Relaxed structures from a DFT study of atomic N adsorbed on Mo(110) precovered with 8.9 Cl per nm²

They can include metastable forms and reference structures, such as a clean host or a free molecule. Learned potentials proposed many of the starting structures, and made any amorphous part.

A slab (Cl10Mo64N), relaxed in rev-vdW-DF2 with the first 32 atoms held:
75
Lattice="10.9074 0 0 -3.6358 10.2836 0 0 0 22.5" pbc="T T F"
Mo 0 0 6
Mo 2.727 0 6
Mo 5.454 0 6
Mo 8.181 0 6
Mo -0.909 2.571 6
Mo 1.818 2.571 6
Mo 4.545 2.571 6
Mo 7.272 2.571 6
Mo -1.818 5.142 6
Mo 0.909 5.142 6
Mo 3.636 5.142 6
Mo 6.363 5.142 6
Mo -2.727 7.713 6
Mo 0 7.713 6
Mo 2.727 7.713 6
Mo 5.454 7.713 6
Mo 0.909 1.285 8.226
Mo 3.636 1.285 8.226
Mo 6.363 1.285 8.226
Mo 9.089 1.285 8.226
Mo 0 3.856 8.226
Mo 2.727 3.856 8.226
Mo 5.454 3.856 8.226
Mo 8.181 3.856 8.226
Mo -0.909 6.427 8.226
Mo 1.818 6.427 8.226
Mo 4.545 6.427 8.226
Mo 7.272 6.427 8.226
Mo -1.818 8.998 8.226
Mo 0.909 8.998 8.226
Mo 3.636 8.998 8.226
Mo 6.363 8.998 8.226
Mo 5.487 0.006 10.421
Mo 7.287 2.601 10.401
Mo 9.996 2.574 10.382
Mo 0.905 5.117 10.396
Mo 9.074 5.141 10.436
Mo -0.011 7.689 10.38
Mo 4.556 10.278 10.434
Mo 0.037 0.001 10.513
Mo 1.836 2.532 10.531
Mo 4.543 2.552 10.517
Mo 3.622 5.101 10.469
Mo 6.357 5.15 10.528
Mo -2.729 7.726 10.51
Mo 2.728 7.722 10.521
Mo 5.48 7.739 10.462
Mo 2.715 0.005 10.556
Mo 9.307 1.365 12.536
Mo 0.015 3.649 12.517
Mo 4.442 6.51 12.47
Mo 0.953 8.778 12.476
Mo 3.799 1.171 12.64
Mo 6.56 1.531 12.601
Mo 1.593 6.023 12.648
Mo -0.952 6.303 12.597
Mo 8.173 3.843 12.678
Mo 7.15 6.447 12.729
N 2.739 7.666 12.744
Mo -1.713 8.895 12.677
Mo 3.797 9.384 12.71
Mo 2.835 3.726 12.848
Mo 5.37 4.003 12.78
Mo 6.412 9.032 12.785
Mo 1.062 1.189 13.051
Cl 5.424 0.084 14.339
Cl 8.66 5.503 14.54
Cl -0.231 7.932 14.546
Cl -0.542 2.338 14.626
Cl 6.753 2.933 14.625
Cl 5.467 5.831 14.593
Cl 2.764 2.014 14.722
Cl -2.926 9.601 14.699
Cl 2.063 5.108 14.865
Cl 4.904 9.132 14.874

A slab (Cl10Mo64N), relaxed in rev-vdW-DF2 with the first 32 atoms held:
75
Lattice="10.9074 0 0 -3.6358 10.2836 0 0 0 22.5" pbc="T T F"
Mo 0 0 6
Mo 2.727 0 6
Mo 5.454 0 6
Mo 8.181 0 6
Mo -0.909 2.571 6
Mo 1.818 2.571 6
Mo 4.545 2.571 6
Mo 7.272 2.571 6
Mo -1.818 5.142 6
Mo 0.909 5.142 6
Mo 3.636 5.142 6
Mo 6.363 5.142 6
Mo -2.727 7.713 6
Mo 0 7.713 6
Mo 2.727 7.713 6
Mo 5.454 7.713 6
Mo 0.909 1.285 8.226
Mo 3.636 1.285 8.226
Mo 6.363 1.285 8.226
Mo 9.089 1.285 8.226
Mo 0 3.856 8.226
Mo 2.727 3.856 8.226
Mo 5.454 3.856 8.226
Mo 8.181 3.856 8.226
Mo -0.909 6.427 8.226
Mo 1.818 6.427 8.226
Mo 4.545 6.427 8.226
Mo 7.272 6.427 8.226
Mo -1.818 8.998 8.226
Mo 0.909 8.998 8.226
Mo 3.636 8.998 8.226
Mo 6.363 8.998 8.226
Mo 2.764 0.003 10.356
Mo 6.344 5.114 10.372
Mo 9.043 5.17 10.428
Mo 5.45 7.713 10.437
Mo 8.164 7.709 10.432
Mo -0.899 2.604 10.485
Mo 1.824 2.583 10.546
Mo 4.551 2.57 10.457
Mo 7.28 2.574 10.476
Mo 3.614 5.123 10.479
Mo 0.905 5.163 10.505
Mo -0.036 7.72 10.458
Mo 2.692 7.716 10.5
Mo 1.829 10.282 10.466
Mo 4.526 10.261 10.495
Mo -3.583 10.274 10.56
Mo 9.228 1.243 12.502
Mo 3.625 1.291 12.535
Mo 4.437 6.347 12.547
Mo -1.779 9.35 12.542
Mo 5.485 3.822 12.635
Mo -0.163 4.049 12.59
Mo 7.122 6.189 12.575
Mo -0.989 6.562 12.647
N -0.004 0.078 12.731
Mo 6.47 1.294 12.72
Mo 8.211 3.753 12.745
Mo 1.758 6.492 12.656
Mo 6.253 8.634 12.685
Mo 3.664 8.984 12.715
Mo 0.897 9.051 12.652
Mo 1.073 1.728 12.95
Mo 2.782 3.974 12.966
Cl -2.687 7.645 14.275
Cl 8.171 1.981 14.601
Cl 4.305 2.759 14.564
Cl 6.845 4.808 14.615
Cl 3.217 5.823 14.645
Cl 0.399 7.277 14.614
Cl 2.194 9.955 14.585
Cl 0.936 3.433 14.702
Cl 2.218 0.345 14.756
Cl 5.084 8.744 14.846

A slab (Cl10Mo64N), relaxed in rev-vdW-DF2 with the first 32 atoms held:
75
Lattice="10.9074 0 0 -3.6358 10.2836 0 0 0 22.5" pbc="T T F"
Mo 0 0 6
Mo 2.727 0 6
Mo 5.454 0 6
Mo 8.181 0 6
Mo -0.909 2.571 6
Mo 1.818 2.571 6
Mo 4.545 2.571 6
Mo 7.272 2.571 6
Mo -1.818 5.142 6
Mo 0.909 5.142 6
Mo 3.636 5.142 6
Mo 6.363 5.142 6
Mo -2.727 7.713 6
Mo 0 7.713 6
Mo 2.727 7.713 6
Mo 5.454 7.713 6
Mo 0.909 1.285 8.226
Mo 3.636 1.285 8.226
Mo 6.363 1.285 8.226
Mo 9.089 1.285 8.226
Mo 0 3.856 8.226
Mo 2.727 3.856 8.226
Mo 5.454 3.856 8.226
Mo 8.181 3.856 8.226
Mo -0.909 6.427 8.226
Mo 1.818 6.427 8.226
Mo 4.545 6.427 8.226
Mo 7.272 6.427 8.226
Mo -1.818 8.998 8.226
Mo 0.909 8.998 8.226
Mo 3.636 8.998 8.226
Mo 6.363 8.998 8.226
Mo 0.014 0.019 10.422
Mo -0.894 2.578 10.41
Mo 1.799 2.568 10.405
Mo 3.626 5.121 10.414
Mo 0.909 5.151 10.437
Mo 2.737 7.714 10.443
Mo 5.45 7.712 10.403
Mo 2.733 0.003 10.459
Mo 5.463 -0.001 10.534
Mo 8.193 0.011 10.472
Mo 4.542 2.567 10.471
Mo 7.238 2.587 10.499
Mo 6.344 5.154 10.489
Mo 9.074 5.173 10.497
Mo 0.014 7.705 10.523
Mo 8.162 7.701 10.489
Mo 2.732 3.834 12.488
Mo 4.538 6.423 12.55
Mo 6.383 9.039 12.544
Mo 0.906 1.272 12.647
Mo 6.385 1.29 12.635
Mo 8.208 3.815 12.566
Mo -0.889 6.389 12.637
Mo 3.518 1.306 12.676
Mo 9.026 1.479 12.712
Mo -0.049 3.842 12.67
Mo 1.827 6.462 12.694
Mo -1.74 8.995 12.709
Mo 0.952 8.986 12.676
Mo 3.663 8.979 12.697
Mo 5.397 3.917 12.85
Mo 7.19 6.478 12.808
N -3.242 9.935 13.675
Cl 3.722 4.909 14.54
Cl 7.774 0.433 14.587
Cl 5.092 2.105 14.577
Cl -0.249 2.269 14.64
Cl 7.146 4.559 14.636
Cl 0.414 5.424 14.565
Cl -2.098 7.277 14.598
Cl 5.624 7.557 14.563
Cl -0.337 9.921 14.616
Cl 2.245 8.077 14.655

A slab (Cl10Mo64N), relaxed in rev-vdW-DF2 with the first 32 atoms held:
75
Lattice="10.9074 0 0 -3.6358 10.2836 0 0 0 22.5" pbc="T T F"
Mo 0 0 6
Mo 2.727 0 6
Mo 5.454 0 6
Mo 8.181 0 6
Mo -0.909 2.571 6
Mo 1.818 2.571 6
Mo 4.545 2.571 6
Mo 7.272 2.571 6
Mo -1.818 5.142 6
Mo 0.909 5.142 6
Mo 3.636 5.142 6
Mo 6.363 5.142 6
Mo -2.727 7.713 6
Mo 0 7.713 6
Mo 2.727 7.713 6
Mo 5.454 7.713 6
Mo 0.909 1.285 8.226
Mo 3.636 1.285 8.226
Mo 6.363 1.285 8.226
Mo 9.089 1.285 8.226
Mo 0 3.856 8.226
Mo 2.727 3.856 8.226
Mo 5.454 3.856 8.226
Mo 8.181 3.856 8.226
Mo -0.909 6.427 8.226
Mo 1.818 6.427 8.226
Mo 4.545 6.427 8.226
Mo 7.272 6.427 8.226
Mo -1.818 8.998 8.226
Mo 0.909 8.998 8.226
Mo 3.636 8.998 8.226
Mo 6.363 8.998 8.226
Mo 2.738 -0.001 10.413
Mo 4.552 2.571 10.441
Mo 7.289 2.595 10.437
Mo 6.379 5.133 10.436
Mo -0.023 7.719 10.427
Mo 8.165 7.709 10.389
Mo 5.456 0.001 10.454
Mo -0.913 2.607 10.496
Mo 1.846 2.583 10.452
Mo 0.917 5.142 10.538
Mo 3.616 5.133 10.479
Mo 9.074 5.144 10.461
Mo 2.69 7.724 10.522
Mo 5.434 7.738 10.468
Mo -3.622 10.262 10.512
Mo 4.522 10.261 10.486
Mo 9.201 1.183 12.504
Mo 7.152 6.448 12.535
Mo 3.741 1.309 12.557
Mo 1.179 1.511 12.609
Mo 5.448 3.809 12.619
Mo -0.017 3.857 12.63
Mo 4.442 6.387 12.563
Mo -1.021 6.47 12.62
Mo -1.96 8.947 12.558
Mo 0.707 8.979 12.645
N 7.197 10.214 12.622
Mo 6.537 1.38 12.653
Mo 1.764 6.46 12.684
Mo 3.609 8.982 12.718
Mo 8.139 3.758 12.862
Mo 2.753 3.924 12.957
Mo 6.176 8.671 13.288
Cl 2.035 10.101 14.417
Cl -1.253 4.845 14.547
Cl 6.612 5.007 14.529
Cl 8.106 1.95 14.634
Cl 4.238 2.709 14.615
Cl 0.401 7.45 14.594
Cl 1.129 2.853 14.673
Cl 3.103 5.704 14.667
Cl -2.841 8.702 14.945
Cl 4.664 8.53 15.079

A slab (Cl10Mo64), relaxed in rev-vdW-DF2 with the first 32 atoms held:
74
Lattice="10.9074 0 0 -3.6358 10.2836 0 0 0 22.5" pbc="T T F"
Mo 0 0 6
Mo 2.727 0 6
Mo 5.454 0 6
Mo 8.181 0 6
Mo -0.909 2.571 6
Mo 1.818 2.571 6
Mo 4.545 2.571 6
Mo 7.272 2.571 6
Mo -1.818 5.142 6
Mo 0.909 5.142 6
Mo 3.636 5.142 6
Mo 6.363 5.142 6
Mo -2.727 7.713 6
Mo 0 7.713 6
Mo 2.727 7.713 6
Mo 5.454 7.713 6
Mo 0.909 1.285 8.226
Mo 3.636 1.285 8.226
Mo 6.363 1.285 8.226
Mo 9.089 1.285 8.226
Mo 0 3.856 8.226
Mo 2.727 3.856 8.226
Mo 5.454 3.856 8.226
Mo 8.181 3.856 8.226
Mo -0.909 6.427 8.226
Mo 1.818 6.427 8.226
Mo 4.545 6.427 8.226
Mo 7.272 6.427 8.226
Mo -1.818 8.998 8.226
Mo 0.909 8.998 8.226
Mo 3.636 8.998 8.226
Mo 6.363 8.998 8.226
Mo -0.891 2.562 10.441
Mo 7.279 2.584 10.399
Mo 0.93 5.141 10.433
Mo 9.082 5.142 10.44
Mo -0.001 7.696 10.382
Mo 2.711 7.736 10.405
Mo 1.83 10.275 10.419
Mo 4.539 10.261 10.447
Mo 1.84 2.556 10.506
Mo 4.539 2.569 10.503
Mo 3.634 5.139 10.463
Mo 6.368 5.14 10.52
Mo 5.445 7.727 10.468
Mo 8.17 7.722 10.509
Mo -3.618 10.272 10.501
Mo 2.705 0.012 10.555
Mo 9.17 1.328 12.54
Mo -0.007 3.789 12.519
Mo 4.428 6.51 12.491
Mo 3.751 1.249 12.607
Mo 6.513 1.43 12.578
Mo 8.162 3.804 12.643
Mo 1.789 6.348 12.627
Mo -0.875 6.388 12.604
Mo 0.915 8.792 12.566
Mo 5.401 3.95 12.744
Mo 7.203 6.417 12.705
Mo -1.792 8.932 12.655
Mo 6.335 9.012 12.747
Mo 3.613 9.083 12.683
Mo 2.773 3.832 12.768
Mo 0.927 1.293 12.943
Cl 5.389 0.039 14.342
Cl 8.673 5.466 14.501
Cl 2.662 2.091 14.645
Cl -0.615 2.391 14.608
Cl 6.721 2.874 14.613
Cl 5.496 5.797 14.556
Cl -0.362 7.989 14.578
Cl -3.012 9.71 14.634
Cl 2.108 5.294 14.794
Cl 4.81 9.02 14.817
